monoclinic Ru2PdPt8 [C2/m] by DFT (r2SCAN) -> elastic shear modulus 95.3 GPa, elastic modulus (E) 255 GPa, Poisson's ratio 0.34, theoretical density 18.9 g cm⁻³, hydrostatic bulk modulus 263 GPa, universal anisotropy factor AU 0.21
KFeS2 [C2/c] by DFT (r2SCAN) -> elastic shear modulus 11.2 GPa, elastic modulus (E) 28.6 GPa, Poisson's ratio 0.27, theoretical density 2.64 g cm⁻³, hydrostatic bulk modulus 19.6 GPa, universal anisotropy factor AU 1.8; vs measured: density = 2.663 g/cm³ (pore-free reference density)